Computed values

gaseous BMe2(StBu), name: (tert-butanethiolato)dimethylborane / G0W0@ωB97X-D3(BJ)//ωB97X-D3(BJ) (remark: not checked against measurements) / binding energy of occupied level 14, counted from the highest, with levels of like energy grouped 21.9 eV / binding energy of occupied level 15, counted from the highest, with levels of like energy grouped 22.2 eV / binding energy of occupied level 16, counted from the highest, with levels of like energy grouped 22.5 eV / binding energy of occupied level 17, counted from the highest, with levels of like energy grouped 23.0 eV / binding energy of occupied level 18, counted from the highest, with levels of like energy grouped 25.9 eV